Calculated properties

## trigonal ZrTaS2Te2 (P3m1), uniaxial strain ε = -1.2% along [1-100]
WC results
near-Fermi-level density of states (DOS, window half-width ≈ 0.2 eV): 0.592 states/eV per atom